Calculated properties

ScNi2Si2 (space group I4/mmm, #139) by r2SCAN, from the Fermi surface -> mean plasma frequency 5.12 eV
CsPbLaF6 (space group P3, #143) by PBE0 -> static permittivity 17.6
CuCrF6 (space group R-3, #148) by r2SCAN+U -> energy of formation -2.38 eV/atom
SrCaFeTaO6 (space group P2_1, #4), (001) face by r2SCAN -> surface energy 1.27 J/m2
HgCd2SeS2 (space group Cmc2_1, #36) by full matrix elements in PBEsol, on HSE06's bands -> electron mobility from full matrix elements 800 cm²/(V s)
YPd12Bi3 (space group P4/mmm, #123) by r2SCAN -> volume 17.2 Å³/atom
NaSrAs (space group P-62m, #189), (10-11) face by r2SCAN (remark: may be polar) -> surface energy 0.68 J/m2
GaSiO3 (space group P-31m, #162) by r2SCAN+rVV10 -> net moment 0.00 μB/atom
CrB-type YSi (space group Cmcm) by r2SCAN+rVV10 -> spin polarisation of the current, negative for the minority spin 0.00 %, root-mean-square Fermi velocity 5.12 10⁵ m/s, lowest plasma frequency of any direction 2.10 eV, resistivity times mean free path 17.6 10⁻¹⁶ Ω m², resistivity times mean free path, along the best axis 8.1 10⁻¹⁶ Ω m², resistivity times mean free path, along the worst axis 57.1 10⁻¹⁶ Ω m²
HgZnS2 (space group R3m, #160) by r2SCAN+rVV10 -> lattice thermal conductivity along a at 300 K by the Boltzmann equation in r2SCAN 1.82 W/(m K), lattice thermal conductivity along b at 300 K by the Boltzmann equation in r2SCAN 1.82 W/(m K), lattice thermal conductivity along c at 300 K by the Boltzmann equation in r2SCAN 0.88 W/(m K), free path beyond which half of the heat is carried at 300 K by the Boltzmann equation in r2SCAN 7.0 nm, mean lattice thermal conductivity with one isotope of each element at 300 K by the Boltzmann equation in r2SCAN 1.53 W/(m K), share of the heat-carrying phonons' scattering that is by four-phonon collisions at 300 K by the Boltzmann equation in r2SCAN 32.5 %
Ti4InAlN2 (space group P-3m1, #164) by HSE06 -> theoretical band gap 0.00 eV
PdSb2 (space group Pa-3, #205) by r2SCAN+rVV10 -> bulk modulus 101 GPa
TiRhAs (space group Pnma) by PBEsol -> bulk modulus 200 GPa
Rh4Zn3Sb (space group I4/mmm, #139), (114) face by r2SCAN -> work function 4.65 eV
Cd2Si2AsP3 (space group C2, #5) by r2SCAN -> density 4.26 g/cm³, energy above competing phases 3 meV/atom, cohesive energy 3.33 eV/atom
A15 V3Co by Meep, on r2SCAN+rVV10 -> wire-grid extinction ratio at 365 nm 33.5 dB, wire-grid transmittance at 365 nm 67 %
Cs2RuO4 (space group Pnma) by r2SCAN+DMFT at 600 K with no U on the anions (remark: as a metal, which may be false) -> gap of the paramagnet in DMFT's optics 0.0 eV
Cu2ZnSiTeSe3 (space group Cm, #8) by HSE06 -> volume 22.8 Å³/atom
Co2V2O7 (space group P21/c) by HSE06 -> theoretical least direct gap 3.26 eV
Sb2AsSe2 (space group C2/m, #12), (20-1) face by r2SCAN+D4 -> surface energy 0.23 J/m2
RbNaO (space group P4/nmm) by r2SCAN+rVV10 -> density 3.96 g/cm³, energy above competing phases -17 meV/atom, cohesive energy 2.88 eV/atom
Ba2CaC6O6N6 (space group R-3), (0001) surface by r2SCAN -> ionization energy 5.83 eV
Ti3B4 (space group Immm) by r2SCAN -> depth of absorption at 30.4 nm by TDDFT 11.3 nm, depth of absorption at 58.4 nm by TDDFT 9.3 nm, reflectance at 30.4 nm by TDDFT 1.15 %, reflectance at 58.4 nm by TDDFT 30.8 %
SrBi3O7 (space group Pnma, #62) by r2SCAN -> spin polarisation of the current, negative for the minority spin -7 %, lowest plasma frequency of any direction 0.28 eV, highest plasma frequency of any direction 1.91 eV, resistivity times mean free path 56.6 10⁻¹⁶ Ω m², resistivity times mean free path, along the best axis 31.7 10⁻¹⁶ Ω m², resistivity times mean free path, along the worst axis 962.5 10⁻¹⁶ Ω m²